r2SCAN+rVV10 gives ZnEt2 adsorbed on Ge(100)-(2×1), with one H on each dimer atom (coverage 0.78 per nm², intact) (remark: at best metastable, as a reacted form is lower in r2SCAN+rVV10) a min. nonbonded d(Zn···H), Zn in adsorbate, H in surface of 2.39 angstrom.